First-principles data

DFT-HSE06 gives ScRuRhGa (space group F-43m) a calculated band gap of 0.00 eV.
DFT-HSE06 predicts that monoclinic CaNbO6V (space group Cm, monoclinic) has a calculated band gap of 4.18 eV.
DFT-r2SCAN predicts that tetragonal CuSnZr2 (space group P4/mmm, tetragonal) has a calculated band gap of 0.00 eV.
DD-RSH-CAM predicts that β-Si3N4 (space group P63/m) has a calculated band gap of 7.00 eV. Experimentally, Si3N4 (c (cubic), Fd-3m) has a band gap of 4.8 eV.